First-principles data

Formula  Space group  System  Theory  Remark  Result
SiBr$_{3}$N(CH$_{3}$)$_{2}$(ads) → SiBr$_{2}$N(CH$_{3}$)$_{2}$(ads) + Br(ads) on TiSi(210) (Si termination, b < c < a setting)  -  -  RPBE//rev-vdW-DF2  the saddle is mainly another motion than the bond's breaking; the reactant is unbound in this method, so this means little  activation barrier relative to the adsorbed reactant 0.59 eV
HfAl$_{2}$O$_{5}$ in non-crystalline form  -  reaction Al-O + HF → Al-F + H-O of one molecule with one Al-O bond, single reaction site picked for a low TS: breaking bond 1.8 Å, first shell of attacked Al 4 O, first shell of leaving O 3 Al, angles to the bond at leaving atom 120° and 131°  r2SCAN+rVV10  this method missed its lab check on reaction energies; a learned potential made the glass; other bonds change too; the search is unsure in glasses with a metal; the molecule falls apart with no barrier; includes a lasting rearrangement of the glass  Gibbs energy of reaction Δ$_{r}$G (25 °C, all partial pressures 1 bar) -0.95 eV; Gibbs energy of reaction Δ$_{r}$G (400 °C, all partial pressures 1 bar) -0.37 eV; Gibbs energy of reaction Δ$_{r}$G (900 °C, all partial pressures 1 bar) 0.39 eV
initially bare monoclinic ZrO2(-111), after adsorbing 10.5 HCl per nm²  -  removal of one surface atom as H2O(g), 1.33 nm² cell  HSE06//r2SCAN+rVV10  not checked against measurements; a rebuilt layer, which a real surface needn't reach; an upper bound  energy required for removal at the least strongly held site found, any ligands being taken from the surface 0.86 eV
reaction CH$_{3}$NC(CH$_{3}$)NCH$_{2}$* + O* → CH$_{3}$NC(CH$_{3}$)NCH* + OH* on the Ru(10$\bar{1}$5) surface  -  -  RPBE//rev-vdW-DF2  not checked against measurements  ΔE of reaction with adsorbates at infinite separation 0.74 eV
amorphous Si3N4 with 4.3 NH2 and 4.3 NH per nm²  -  reaction N-H* + PH2(tBu) → N-PH2* + isobutane (PH2(tBu) = (tert-butyl)phosphine), 1.16 nm² cell  r2SCAN+rVV10  one patch of a glass that a learned potential made; the slab has a lower form  Bader net atomic charge of the reacting N at the saddle point -1.66 e; Bader net atomic charge of the reacting H at the saddle point 0.46 e; Bader net atomic charge of the reacting P at the saddle point 1.55 e; Bader net atomic charge of the reacting C at the saddle point -0.18 e
H_O (one H on an O site) in amorphous In-Ga-Zn oxide with In:Ga:Zn = 10:1:1  -  q = +1, μ₃-H with r(In–H) = 1.96, 2.26, 2.35 Å and shortest r(O···H) = 2.69 Å  r2SCAN  a learned potential made the glass; this method's wavenumbers just missed their lab check  highest harmonic wavenumber of H 1073 cm^-1; H Bader charge -0.51 e
bare Cu2O(111)  -  ordered monolayer of the phosphonic acid C11H26NO3P (R-PO(OH)2 → RPO3H* + H*, R = 11-aminoundecyl, H* on a surface anion), 3.23 molecules per nm², 1 per cell  optB88-vdW on rev-vdW-DF2 geometries  this kind of calculation missed its lab check; such changes were mostly too negative; a non-stoichiometric surface may be more stable; includes a rearrangement of the surface  work function change upon coating (vacuum level shift, no band bending) -1.64 eV
gas-phase ligand exchange between HfCl$_{4}$ and Al(N(CH$_{3}$)$_{2}$)3 to form Hf(N(CH$_{3}$)$_{2}$)Cl$_{3}$ and Al(N(CH$_{3}$)$_{2}$)2Cl  -  -  PBE0-D3(BJ)//ωB97X-D3(BJ)  not checked against measurements  ΔH$_{r}$(T = 298 K) -20.7 kJ/mol
an isolated pair of neutral Mn and Ge atoms  -  lowest electronic state found, head-on collision, by centre-of-mass energy  scalar-relativistic LDA  not checked against measurements  r$_{min}$(E = 1000 eV) 0.537 Å; r$_{min}$(E = 3000 eV) 0.3805 Å
the intermediate in the aqueous cleavage of the Si-O bond of Si(OH)-O at a corner of the cage Si4O6, whose other corners bear H (a cluster model of SiO2) by acid hydrolysis with H3O⁺  -  3 further explicit waters, etchant at 1 mol/L, associative path; at this point: adduct  ωB97M-V/SMD//B3LYP-D4  -  Wiberg bond index of the Si–O bond to the leaving group 0.60; partial charge on the central Si from IAO population analysis 1.88 e; net atomic charge of the leaving O from IAO population analysis -0.99 e
amorphous mixed oxide of indium, gallium and zinc in the atomic proportions 4:1:1  -  O atom (bonded to 3 In; 2.26 Å from the defect) at an O vacancy (charge +2; the missing O was bonded to 3 In and 1 Zn; nearest metals In at 2.4 Å, In at 2.4 Å, In at 2.5 Å, Zn at 2.5 Å and Zn at 3.2 Å)  r2SCAN  not checked against measurements; a learned potential made the glass; without the cell's charged background, about 0.2 eV higher per unit of positive charge; with the core hole its sign may differ  initial-state O 1s core-level binding energy shift relative to the O average in the defect-free film 0.48 eV; initial-state chemical shift of the O 1s XPS binding energy from the same atom's defect-free value 0.38 eV
amorphous InGaZnO$_{4}$ cooled from the melt at 3 K/ps  -  O atom (bonded to 1 In, 1 Ga and 1 Zn; 2.50 Å from the defect) at interstitial H (charge -1; as a hydroxyl; nearest metals Ga at 2.4 Å, In at 2.6 Å, Ga at 2.7 Å, Ga at 2.9 Å and Zn at 3.1 Å)  r2SCAN  not checked against measurements; a learned potential made the glass; metals trap two of the electrons, and in HSE06 such forms are almost never as stable as charge +1; without the cell's charged background, about 0.2 eV higher per unit of positive charge; with the core hole its sign may differ  initial-state O 1s core-level binding energy shift relative to the O average in the defect-free film -0.13 eV; initial-state chemical shift of the O 1s XPS binding energy from the same atom's defect-free value -0.40 eV
NiCp2 adsorbed on α-cristobalite SiO2(101) with 4.9 single silanols per nm²  -  adsorbed as the whole molecule, 0.61 per square nanometre  r2SCAN+rVV10  -  smallest interatomic distance between non-bonded adsorbate C and surface H atoms 2.43 Å; largest Δr(Ni–C) upon adsorption -0.029 Å
pair of neutral H and Ir atoms in vacuum  -  ΔE = E$_{pair}$ − ΣE_atom, lowest electronic state identified  scalar-relativistic ωB97M-V  not checked against measurements; lacks spin-orbit coupling, which matters here  potential energy of interaction with the atoms 1 Å apart 4.890 eV; potential energy of interaction with the atoms 1.1 Å apart 1.143 eV; potential energy of interaction with the atoms 1.2 Å apart -1.068 eV; potential energy of interaction with the atoms 1.3 Å apart -2.308 eV
atomic F adsorbed on bare diamond(100), with symmetric dimers (2×1)  -  coverage of 0.99 nm⁻²  ωB97M-V//r2SCAN+rVV10  the same calculation in r2SCAN+rVV10 missed its lab check  adsorbate binding energy E$_{b}$ (more negative = stronger binding) -4.25 eV; adsorption energy referenced to half a gas-phase F$_{2}$ molecule -3.43 eV
moly disilicide (MoSi$_{2}$)  I4/mmm, no. 139  nickel replacing molybdenum ($\mathrm{Ni_{Mo}}$)  PBEsol  not checked against measurements  formation energy above that of the most favorable Ni site, at the Mo-rich extreme where the formation energy of a native defect falls to zero 4.23 eV; formation energy above that of the most favorable Ni site, at the Si-rich extreme where the formation energy of a native defect falls to zero 0.00 eV; formation energy above that of the most favorable Ni site, for chemical potentials at the middle of their allowed range 0.00 eV
amorphous mixed oxide of indium, gallium and zinc in the atomic proportions 3:1:2  -  In atom (neighbours O at 2.09, 2.09, 2.15, 2.19 and 2.26 Å; nearest metal Zn at 2.96 Å; 4.9 Å from the defect) at an O vacancy (charge +1; the missing O was bonded to 2 In, 1 Ga and 1 Zn; nearest metals Ga at 1.8 Å, In at 2.2 Å, In at 2.6 Å, Zn at 2.7 Å and Ga at 3.7 Å)  HSE06 on r2SCAN geometries  a learned potential made the glass; it may ionize in a larger cell; this form is never the stable one in HSE06  s-like net spin within the atom's PAW radius 0.002 electrons; p-electron spin moment of the atom within its PAW sphere 0.001 electrons; l = 2 spin population in the atom's PAW augmentation sphere 0.000 electrons
GeH$_{2}$(GeH$_{3}$)–OH + HCl reaction in water (Ge–O cleavage, cluster model of Ge)  -  microsolvated by 3 additional H2O, c(preassociated etchant) = 1 mol/L, associative path  PBE0-D3(BJ)/SMD//B3LYP-D4  this method missed its lab check  largest free energy barrier at 25 °C measured from the reactants or any preceding minimum 24.7 kJ/mol; log10 of the per-bond transition state theory rate in s⁻¹ at 25 °C with 1 M preformed etchant complex 8.5
H2S adsorbed on fluorinated α-Al2O3(1-102), with 8.2 terminal F and 8.2 bridging F per nm²  -  coverage 0.82 per nm², intact  ωB97M-V//r2SCAN+rVV10  not checked against measurements; the surface is metastable, as it has a lower form; a bond of the surface opens  adsorbate binding energy E$_{b}$ (more negative = stronger binding) -0.42 eV
isolated Ru adatom on Cu(100) with 25% Zn in the top layer  -  -  transition-state theory on RPBE with r2SCAN+rVV10's prefactor  not checked against measurements; the added element's arrangement is assumed  hopping rate per path in the easiest direction at 25 °C 0.0088 s⁻¹; hopping rate per path in the easiest direction at 100 °C 7.7 s⁻¹; hopping rate per path in the easiest direction at 250 °C 17000 s⁻¹; hopping rate per path in the easiest direction at 400 °C 1.3e+06 s⁻¹
hydrogenated amorphous SiC with 42 atomic percent hydrogen (simulated as Si$_{40}$C$_{44}$H$_{60}$)  -  one H2 molecule, guest in the most stable position of one cell, its centre 2.3 Å from the nearest atom of the empty glass, nearest guest–host pair H–H at 2.07 Å  r2SCAN on r2SCAN+rVV10 geometries  not checked against measurements; the glass is a bond-switching model  insertion energy (from the gas phase, negative when bound) 0.00 eV
wurtzite-structure GaN containing 16.7 at.% zinc and 16.7 at.% hafnium relative to total cations  -  (0001) film, ε$_{xx}$ = ε$_{yy}$ = -2%, single SQS cell (Ga$_{32}$Zn$_{8}$Hf$_{8}$N$_{48}$)  r2SCAN  not checked against measurements  thickness-extensional coupling factor squared, k_t² 2.1 %
wurtzite Ga0.75Sc0.25N with compensating vacancies on 4.17% of the cation sites and compensating vacancies on 4.17% of the N sites  -  stress-free, one quasi-random Ga34Sc12N46 cell, uniform polarization reversal through the layered hexagonal structure  r2SCAN+rVV10  includes an atom's hop to another site  spontaneous polarization P$_{s}$ (half the switched charge along c) 121.4 μC cm⁻²; average relative displacement of anions and cations on polarization reversal 1.274 Å; Z* of an anion averaged over its travel -2.94 e
electron ionization of gaseous (CF$_{3}$CO)$_{2}$O with neutral loss of CF$_{3}$CO$_{2}$ to leave CF$_{3}$CO⁺ and 2 free electrons  -  parent molecule: trifluoroacetic anhydride  ωB97M-V//ωB97X-D3(BJ)  -  thermodynamic threshold (T = 0 K) 12.48 eV
bare molybdenum(110)  -  reaction [C4H9S]* + GaCl3 → Cl* + [C4H9S]GaCl2* at a full inhibitor layer of butanethiol (bound by BuSH → C4H9S* + ½ H2; 5.9 per nm²), less one molecule per cell,, simulation cell cross-section 1.54 nm²  rev-vdW-DF2//r2SCAN+rVV10  not checked against measurements; other bonds change too  energy of the adsorbed products relative to the separated reactants -2.77 eV; reaction energy from the separated reactants to the separated products 0.34 eV
aqueous cleavage of the Si-O bond of SiH2(OSiH3)-OSiH3 (a cluster model of hydrogen silsesquioxane) by acid hydrolysis with H3O⁺  -  extra explicit waters: 3, etchant: 1 M, mechanism: associative  B3LYP-D4/C-PCM  this method missed its lab check; probably too high, as the hydronium must stay beside the bond  free energy difference at 25 °C between the two points that fix the ωB97M-V barrier (upper minus lower) 88.9 kJ/mol
gaseous AlH(NH2)⁻  -  singlet, anion of: amidohydridoaluminium  ωB97X-D3(BJ)  -  ZPE 0.806 eV; lowest normal-mode frequency (harmonic) 319 cm^-1; ω$_{max}$ (harmonic) 3664 cm^-1
Pca2₁ HfO$_{2}$ with 12.5% Nb on cation sites and 6.25% N on anion sites  -  unstressed, one Hf$_{28}$Nb$_{4}$O$_{60}$N$_{4}$ special quasi-random structure, single-domain, long axis labelled 1, positive 3 along the polarization relative to the fluorite parent phase  r2SCAN  not checked against measurements  piezoelectric charge constant d33 -0.8 pm/V; piezoelectric charge constant d31 -4.9 pm/V; piezoelectric charge constant d32 -1.9 pm/V; piezoelectric charge constant d15 -4.9 pm/V; piezoelectric charge constant d24 7.2 pm/V; clamped-film piezoelectric coefficient d33,f along c -2.68 pm/V
gas-phase dissociative ionization e⁻ + Bi(vinyl)3 → Bi(vinyl)2⁺ + C2H3 + 2 e⁻  -  -  ωB97M-V//ωB97X-D3(BJ)  not checked against measurements  thermodynamic threshold (T = 0 K) 9.39 eV
octafluorocyclobutane adsorbed on Si0.5Ge0.5(100)-(2×1), with one H on each dimer atom  -  coverage 0.82 per nm², intact  r2SCAN+rVV10  one random arrangement of the alloy  surface preparation energy (distortion to the adsorption geometry) 0.01 eV; adsorbate distortion energy 0.01 eV; interaction energy of adsorbate and substrate frozen in their adsorbed geometries -0.33 eV; change in nonlocal dispersion energy on adsorption -0.28 eV
bare C54-phase TiSi$_{2}$(001)  -  full inhibitor layer of acetic acid (bound by AcOH → C2H3O2* + H*), 1.57 nm² supercell, coverage of 3.2 molecules/nm²  r2SCAN+rVV10  the slab has a lower form  Φ 3.73 eV
substitutional nitrogen impurity (N_O) in an amorphous oxide of Ga and Zn in the atomic ratio 2:1  -  at an O position whose bonds measured 1.84 and 1.88 Å to Ga and 1.96 Å to Zn before the defect was introduced  HSE06 (relaxed in HSE06)  a learned potential made the glass; not checked against measurements, and a related check on crystals missed; the RPA puts such levels lower in energy; one site in one model  transition level (+1/-1) below E$_{c}$ 1.67 eV